First-principles data

* polar Pca2₁ phase of Hf0.75Zr0.25O2 with 6.25 cat.% Mg and compensating vacancies on 3.12% of O sites, fully relaxed, one Hf23Zr7Mg2O62 SQS, uniform switching through the tetragonal P4_2/nmc structure: r²SCAN (remark: the same calculation in r2SCAN+rVV10 missed its lab check; real films switch at far lower fields) E_c (intrinsic, max. path slope, forward) 11.6 MV/cm, intrinsic coercive field for backward switching, from the steepest slope of the energy path 10.6 MV/cm
* short-circuited RuO2(100)/Hf0.5Zr0.5O2(001)/RuO2(100) capacitor with a polar Pca2_1 film and O-terminated electrodes, 8 cation planes thick, ordered alloy, rutile RuO2 strained to fit the film, abrupt single-domain model, polarization counted from cubic fluorite, with 1/2 O removed and 1/2 N added for each outermost cation at its top interface, polarized toward the top interface, planes counted from the interface that the polarization points away from: r2SCAN+rVV10 (remark: not checked against measurements; an electrode reconstructed; the film became distorted at an interface) PDOS of cation plane 1 at the Fermi level 0.055 per eV per cation, PDOS of cation plane 2 at the Fermi level 0.0029 per eV per cation, PDOS of cation plane 3 at the Fermi level 0.00041 per eV per cation, PDOS of cation plane 4 at the Fermi level 3e-05 per eV per cation, PDOS of cation plane 5 at the Fermi level 1.7e-05 per eV per cation, PDOS of cation plane 6 at the Fermi level 0.00015 per eV per cation
* W(CO)6 on the Si(100)-(2×1):F surface, one F on every dimer atom, adsorbed without dissociation, 0.85/nm²: r2SCAN+rVV10 (remark: not checked against measurements) electronic adsorption energy ΔE_ads, exothermic negative -0.64 eV
* single silver adatom at the B-type step edge, with its triangular microfacet, on aluminum (111): r2SCAN+rVV10 (remark: this method missed its lab check on metal adatoms) E_ads at the step foot (vs. free atom, negative = bound) -3.060 eV
* bare monoclinic ZrO2(-111), band of the antisymmetric deformation of CH3 bonded to Si (mixed with the antisymmetric deformation of CH3 bonded to N; 7 modes per cell) at the reacting site after the step SiMe3(NMe2) → SiMe3* + NMe2*, 1.3 nm² cell: r2SCAN+rVV10 (remark: such values missed their lab check in r2SCAN+rVV10; the product may have lower forms) intensity-weighted centroid of the harmonic frequencies 1445 cm⁻¹, harmonic frequency with H replaced by D 1041 cm⁻¹
* gaseous Fe(iPr-amd)2, name: bis(N,N'-diisopropylacetamidinato)iron: ωB97M-V//ωB97X-D3(BJ) ΔE_relax (cation, neutral geometry → cation geometry) -0.27 eV
* SnSe2/Ga2Se3 heterobilayer with polar α-In2Se3-type Ga2Se3, 1×1 on 1×1 supercell, polar layer strained to match, polarization pointing away from SnSe2, which sits on the sixfold-coordinated side: optB86b-vdW (remark: not checked against measurements) vacuum-to-vacuum electrostatic potential step (top minus bottom) -1.106 V
* trimethylindium (TMIn) adsorbed on a bare Au(111) slab, adsorbed without dissociation, 0.86/nm²: r2SCAN+rVV10 (remark: the real surface's reconstruction is left out; at best metastable, as a reacted form is lower in r2SCAN+rVV10) slab deformation energy 0.01 eV, adsorbate distortion energy 0.32 eV, adsorbate-slab interaction energy, excluding deformation energies -1.44 eV, nonlocal vdW term of the adsorption energy -0.58 eV
* aqueous reaction of water with the SiO2 model cluster SiF3-OSi(OH)3 that breaks the Si–O bond, no further explicit waters, etchant at 1 mol/L, associative path: r2SCAN-D4/SMD//B3LYP-D4 (remark: this method missed its lab check; the change with temperature is unreliable) lg(k/s⁻¹) per bond from Eyring theory in pure H2O at 80 °C -3.9, lg(k/s⁻¹) per bond from Eyring theory in pure H2O at 160 °C -1.7
* rutile GeO2 (P42/mnm) with Ce/(Ce+Ge) = 6.25% (2.2×10²¹ cm⁻³), periodic neutral dopants, r2SCAN lattice of the undoped material, dopant site symmetry mmm, SOC not included: HSE06 on r2SCAN geometries (remark: not checked against measurements) calculated intrinsic band gap of the host material 3.719 eV
* gaseous Zn(CF3)2, name: bis(trifluoromethyl)zinc: binary-encounter-Bethe (BEB) theory on G0W0 levels//ωB97X-D3(BJ) (remark: not checked against measurements) electron-impact total ionization cross section (TICS) at 12 eV 0.0287 Å², electron-impact total ionization cross section (TICS) at 15 eV 0.299 Å², electron-impact total ionization cross section (TICS) at 20 eV 1.72 Å², electron-impact total ionization cross section (TICS) at 30 eV 5.49 Å², electron-impact total ionization cross section (TICS) at 50 eV 9.78 Å², electron-impact total ionization cross section (TICS) at 70 eV 11.7 Å²
* gallium(III) phosphide, Mn_i migration, path: the lowest for long-range travel, charge +2: PBEsol (remark: not checked against measurements) lowest principal component of the activation elastic dipole tensor, transition state minus the orientation average of the ground state (positive if the crystal expands) 1.1 eV, intermediate principal value of the saddle-point elastic dipole tensor relative to the orientation-averaged ground state (positive = expansive) 2.9 eV, max. principal value of the migration dipole tensor, transition state minus orientational average of the ground state (> 0 for expansion) 2.9 eV
* HI* → H* + I* on CH2CHCHCH2-precovered Mo(110) (1.8 CH2CHCHCH2/nm²), lateral cell area: 1.12 nm²: optB88-vdW//rev-vdW-DF2 (remark: the same calculation in rev-vdW-DF2 missed its lab check on clean surfaces' barriers; the layer has a lower arrangement that the search missed; the clean surface was searched harder than the layer; the saddle is mainly another motion than the bond's breaking; the clean surface's value is doubtful) transition-state energy relative to that on the clean surface, both referenced to the gas phase 0.14 eV
* tungsten carbide [P-6m2], WC structure, under uniaxial compressive stress along [2-1-10]: RPBE (remark: the structure may change to another form before the highest stress; past the first instability in r2SCAN) true compressive stress at 21% compression 205.2 GPa, true compressive stress at 21.5% compression 203.9 GPa, true compressive stress at 22% compression 203.6 GPa, true compressive stress at 24% compression 212.3 GPa, true compressive stress at 26% compression 232.0 GPa, true compressive stress at 28% compression 270.1 GPa
* (110) surface of germanium with every outermost atom terminated by a single hydrogen atom, etch step (*Ge)(*GeH)Ge(OH)2 + H2O(g) + H2O(g) → (*Ge)Ge(OH)3 + *GeH2 + H2O(g) (H2O breaking the Ge-Ge chain bond, with a second H2O as the proton's relay; once the site has reacted with 1 H2O), 1.36 nm² slab model: r2SCAN+rVV10 (remark: the saddle covers only a later part of the step) barrier ZPE correction (referenced to the adsorbed initial state) -0.12 eV, transition-state ZPVE relative to that of the separated reactants 0.07 eV
* TiN(111)/orthorhombic Hf0.5Zr0.5O2/TiN(111) stack, Ti atom (bonded to 2 O at 1.97 to 2.16 Å, 2 N at 1.99 to 2.05 Å and 1 F at 2.22 Å; bonded to the added F; in the electrode's outer plane that the polarization points towards) at F on O's site (1.1 Å outside the electrode's outer plane that the polarization points towards) in a stack: r2SCAN ΔSCF (remark: atoms' shifts narrowly missed their lab check; one small model of the interface; includes a wider rearrangement of the stack; atoms move off their sites; the stack's own moments are left out) Ti 2p3/2 CEBE (zero at E_F, scale calibrated to one measured line) 454.65 eV, ΔE_B(Ti 2p) relative to the electrode-interior average without the defect -0.46 eV
* transition state in the aqueous cleavage of the Si-Si bond of SiH-Si at a corner of a ten-atom cage cut from silicon and capped with H, as on a (111) face (a cluster model of silicon) by acid hydrolysis with H3O⁺, 3 further explicit waters, etchant at 1 mol/L, direct path with no adduct; at this point: Si-O forms, Si-Si breaks and H transfer: B3LYP-D4/C-PCM d(Si–Si) for the bond to the leaving group 3.348 Å, magnitude of the unstable-mode frequency 735 cm⁻¹, incipient Si–O bond length 1.822 Å, angle between the incoming and leaving groups at the reaction center 172 °
* gaseous AlBr2I, name: dibromoiodoaluminium: G0W0@ωB97X-D3(BJ)//ωB97X-D3(BJ) ionization energy of occupied level 1, counted from the highest, degenerate levels grouped 10.3 eV
* reaction AlH2(hfac)* → AlH2* + hfac* on Al/Cu-terminated θ-CuAl2(101), hfac: hexafluoroacetylacetonate: harmonic transition-state theory on RPBE//rev-vdW-DF2 (remark: the saddle has no imaginary mode on a rigid slab; the surface itself rearranges; the barrier may be too low, as DFT didn't follow the whole path; DFT didn't follow the whole path) log10 of the forward rate constant in s⁻¹ at 200 °C 1.6, log10 of the forward rate constant in s⁻¹ at 300 °C 3.6, log10 of the forward rate constant in s⁻¹ at 400 °C 5.0, log10 of the reactive sticking coefficient at 300 °C -13.3
* 2H-WSe2 (P63/mmc) with Re on 2% of the W sites (3.2×10²⁰ cm⁻³), bulk layered crystal, periodic array of neutral dopants, at the undoped r2SCAN+rVV10 lattice, site symmetry mm2, no spin-orbit coupling: TASK on r2SCAN+rVV10 geometries (remark: not checked against measurements; another form is close in energy, and other methods may prefer it) energy of the conduction-band valley on the K→H line at 0.25 of its length relative to the CB minimum, undoped host 0.186 eV, change on doping in the energy of the conduction valley at 0.25 of the way from K to H relative to the band edge -0.021 eV, depth of the valence valley at K below the valence band edge in the undoped host 0.222 eV, variation with doping of the valence-band valley depth at K below the VB maximum -0.009 eV
* Al-substituted ZnSe (F-43m, Zn-site dopant fraction 6.25%, dopant concentration 1.4×10²¹ cm⁻³), periodic impurity array (q = 0), undoped r2SCAN latt. params., site sym. -43m: r²SCAN (remark: not checked against measurements) average Al nearest-neighbor distance 2.419 Å, distance of Al from the ideal lattice position 0.00 Å, average distance from the original host atom to its nearest neighbors before substitution 2.454 Å
* Co occupying Al sites at the coincidence-lattice interface of NiAl(110) against Ta-terminated TaN(0001) (WC structure), 1 solute per 1.51 nm², 13:20 surface unit cell match, twist angle 16.1°, TaN strain 1.5% and -0.6%: r²SCAN (remark: this method missed its lab check; an idealized interface, with no sites tried inside the TaN; the host has moments that may be an artifact; its electronic state is unsure; the conductor would break within itself first) ΔW_sep per solute atom (Rice-Wang), solute on the TaN fracture surface, negative for embrittlement 1.95 eV, change in ideal work of separation per unit area on solute segregation, solute remaining on the TaN surface 0.21 J m-2
* solid Ba(thd)2(thf)4, molecular crystal, space group C2/c, 2 formula units per primitive cell: r2SCAN+rVV10//rev-vdW-DF2 (remark: the same calculation in rev-vdW-DF2 missed its lab check on differences between like compounds) sublimation energy excluding zero-point and thermal contributions 203.8 kJ/mol, approximate solid-to-gas enthalpy change at 298 K (static energy change − 2RT) 198.8 kJ/mol
* hafnium monocarbide [Fm-3m], gallium diffusing by the vacancy mechanism, substitutional on the Hf site, paired with V_Hf: optB86b-vdW on r2SCAN geometries (remark: the same calculation in r2SCAN missed its lab check; a lower resting form isn't counted; a lower path may be missing) Q at fixed vacancy concentration 2.84 eV
* near-interfacial As DB site (backed by one In and two Ga) with chlorine added to it in the Al2O3/In0.5Ga0.5As(110) heterostructure, interface 2: lower (110) face of In0.5Ga0.5As abutting Al2O3, 1.0 Å into In0.5Ga0.5As: HISS (remark: one site in one model; one charge is only metastable; a lower structure may be missing; the passivant doesn't stay bonded at the defect; the defect moves or rebonds away from this site; the same calculation in HSE06 missed its lab check) (-1/-2) charge transition level above the VBM of In0.5Ga0.5As 1.11 eV
* reaction Ru(hfac)2(CO)2* → Ru(hfac)2(CO)* + CO* on Ru(0001) precovered with 12.6 Si per nm², 1.59 nm² cell, hfac: hexafluoroacetylacetonate: r2SCAN+rVV10//rev-vdW-DF2 (remark: the same calculation in rev-vdW-DF2 missed its lab check on clean surfaces' barriers; the layer has a lower arrangement that the search missed; the surface itself rearranges; the search may have missed a lower arrangement of the layer; it binds differently on the clean surface) transition-state energy relative to that on the clean surface, both referenced to the gas phase 3.54 eV
* aluminum nitride, complex formed by a substitutional beryllium impurity at the aluminum site and a substitutional carbon impurity at the nitrogen site, charge -1, spin 1/2, about C3v symmetry, nucleus: Al with 3 N at 1.89 to 1.93 Å and 1 C at 1.90 Å, 1.9 Å from the atom with the most spin, mean of 3 alike: DD-PBE0 on HSE06 geometries (remark: the isotropic part lacks core polarization) isotropic component of the aluminum-27 hyperfine interaction -25.0 MHz, ²⁷Al anisotropic hyperfine constant b (A∥ = a + 2b) 2.34 MHz
* short-circuited metal-insulator-metal stack (metal: Mo(110), insulator: wurtzite Al0.67Sc0.33N(0001)), 8 cation planes thick, ordered alloy with zigzag chains of the rarer cation, bcc Mo strained to fit the film, abrupt single-domain model, polarized from bottom to top, with one N vacancy in the layer of cation plane 5 from the bottom, one per 83 Å², neutral cell, planes counted from the interface that the polarization points away from: r2SCAN+rVV10 (remark: not checked against measurements) defect-induced band shift in cation layer 1 with respect to the Fermi level -0.04 eV, defect-induced band shift in cation layer 2 with respect to the Fermi level -0.18 eV, defect-induced band shift in cation layer 3 with respect to the Fermi level -0.30 eV, defect-induced band shift in cation layer 4 with respect to the Fermi level -0.39 eV, defect-induced band shift in cation layer 5 with respect to the Fermi level -0.57 eV, defect-induced band shift in cation layer 6 with respect to the Fermi level -0.33 eV
* hafnium dioxide [Pca21], complex formed by a substitutional carbon impurity at the oxygen site and an oxygen monovacancy, charge +1, spin 1/2, on the O site with 4 Hf at a mean 2.18 Å and the O site with 4 Hf at a mean 2.18 Å, about C1 symmetry, nucleus: Hf with 6 O at 1.99 to 2.84 Å and 1 C at 2.15 Å, 2.15 Å from the atom with the most spin: r2SCAN on HSE06 geometries (remark: this charge is never the stable one; the electron may be partly the host's own) site spin magnetisation (Voronoi-cell integration) 0.004 electrons
* (111) facet of In2O3 in the bixbyite structure, hydroxylated to 3.4 bridging OH per nm², surface O atom (bonded to In, and to Si of the adsorbate; accepting an H bond from O; 0.6 Å above the adsorbate-free surface's top heavy atom) beside reacted SiMe3Cl (split into C3H9Si (on O) and Cl (on In)), adsorption density 0.56 nm⁻²: r2SCAN+rVV10 (remark: other products may be lower) bonded O–In distance 2.07 Å, O–Si bond length to the adsorbate 1.64 Å, H···A distance as acceptor A in O–H···A 1.51 Å
* NiSi [Pnma], I migration by the interstitial mechanism, at rest I takes a site of Si and pushes that atom out, in the fastest direction, along [010]: r2SCAN + harmonic transition-state theory (remark: not checked against measurements; the lowest interstitial has a host atom off its site, which may take a high barrier to reach; the small cell strains the interstitial, raising its energy; the small cell strains the saddle, raising its energy; one saddle of the network is mostly a move of host atoms, with an assumed prefactor; most of the impurity would be trapped at vacancies, so a measured diffusivity would be lower) common logarithm of the diffusion constant in m² s⁻¹ at 100 °C -36.8, common logarithm of the diffusion constant in m² s⁻¹ at 400 °C -23.4, common logarithm of the diffusion constant in m² s⁻¹ at 800 °C -17.3, effective activation energy of diffusivity, −k_B d(ln D)/d(1/T), at 400 °C 2.22 eV, log₁₀ of the diffusivity prefactor in m²/s at 400 °C -6.9
* nickel replacing one silicon atom 4.5 Å beneath the tetragonal MoSi2(110) surface terminated by molybdenum and silicon: RPBE on rescaled rev-vdW-DF2 geometries (remark: the same calculation in rev-vdW-DF2 missed its lab check on pure metals) substitution energy E_sub (Ni from FM bulk Ni, Si to bulk Si) 1.69 eV